| compound | functional | remark | ΔE_sub of H relative to the most stable H state there [eV] | relative stability of the H interstitial (energy above the lowest-energy H state there) [eV] |
|---|---|---|---|---|
| H diffusion along the Σ5 (001) twist grain boundary in bcc Mo | RPBE | the same calculation in r2SCAN missed its lab check | 1.41 | 0.00 |